{"compound": "monoclinic WSSe", "space_group": "Pm, no. 6", "method": "PBE+D3(BJ)", "minimum optical phonon frequency ω_min at the Γ point (imaginary modes negative) [cm^-1]": 27.11}
{"compound": "monoclinic ordered GaP0.5As0.5", "space_group": "Cm, no. 8", "method": "PET-OMat-S (machine-learned potential)", "ΔH_f [eV atom⁻¹]": -0.37}